Calculated properties

With r2SCAN with HSE06 band edges, we obtain for an O_N center in GaAl2N3 (gallium aluminum nitride) (Cm) (lattice site 2a (0.18 0 0.48), growth environment most favourable for its incorporation) (remark: further charges may be stable) a ΔEf(q = +1) with the Fermi energy at the VBM of -1.93 eV and a ΔEf(q = -1) with the Fermi energy at the VBM of 6.83 eV.

Calculations on a F_O center in BaGeOF4 (Pbcm) (under the most favorable growth conditions for the defect) with r2SCAN with HSE06 band edges yield a ΔEf(q = +1) with the Fermi energy at the VBM of -2.72 eV, a ΔEf(q = 0) with the Fermi energy at the VBM of 1.99 eV and a ΔEf(q = -1) with the Fermi energy at the VBM of 6.11 eV.